Calculated properties

With RPBE ΔSCF on r2SCAN+rVV10 geometries, we obtain for an O atom (in ClMoO2; bonded to Mo, and to W of the surface) of reacted MoO2Cl2 (split into ClMoO2 (on W) and Cl (on W)) on W(110) with one threefold-site O atom per two top-layer W atoms (2×1 periodicity) (θ = 0.88 nm⁻²) (remark: not checked against measurements; other products may be lower) a ΔBE(O 1s) vs. O bonded to Mo in MoO₂Cl₂(g) (adsorbate-free surface work function Φ added) of -2.95 eV.

Calculations on an O atom (neighbours Ga at 1.83 Å (which has 4 O), Ga at 1.85 Å (4 O), Zn at 2.05 Å (4 O)) in amorphous Ga-Zn-O with Ga:Zn = 1:1 (pristine structure from quench run 3) with LAK ΔSCF on r2SCAN geometries (remark: not checked against measurements; a learned potential made the glass) yield an O 1s core-level shift (CLS) from the mean O binding energy in the pristine film of -0.13 eV.

With PBEsol ΔSCF on r2SCAN geometries, we obtain for an added O atom (bonded to 3 W at 2.11 to 2.26 Å and 2 Hf at 2.41 to 2.43 Å; 1.4 Å outside the electrode's outer plane) at interstitial O (1.4 Å outside the electrode's outer plane) in a stack of W(110)/a-HfO₂/W(110) stack with 6.2 extra O atoms per nm² (remark: atoms' shifts narrowly missed their lab check; one small model of the interface; the stack has a lower, rebuilt form; the shift's zero is unsure by a few tenths of an eV) a ΔBE(O 1s) vs. the defect-free a-HfO₂ average at 3–5.5 Å from the metal of 0.13 eV, an initial-state term of ΔEB(O 1s) relative to the mean EB at 3–5.5 Å from the metal in defect-free amorphous HfO₂ of 0.94 eV and a final-state relaxation contribution to the O 1s BE shift relative to the average for atoms 3 to 5.5 Å from the metal in pristine amorphous HfO₂ of -0.81 eV.

With HSE06 ΔSCF, we obtain for an O atom (bonded to 2 Si at 1.63 Å with an angle of 139°; 2.1 Å from the defect's centre; 4.7 Å into the amorphous SiO2 from the interface at the N face (000-1) of GaN) at an O vacancy (charge 0; 4.1 Å into the amorphous SiO2 from the interface at the N face (000-1) of GaN) in a stack of slab of GaN with SiO₂-covered polar faces (remark: atoms' shifts narrowly missed their lab check; one small model of the interface) an O 1s BE shift (reference: mean peak position inside the amorphous SiO₂, defect absent) of -0.24 eV.